V_O + NH near the interface of a-SiO2 on a-InGaZnO4 (model no. 2), z = 0.5 Å into amorphous InGaZnO4, with z = 0 at interface 2
functional: HISS
remark: one site in one model; not checked against measurements
NH-radical binding energy (bound if >0), q = 0 before and after binding: 5.90 eV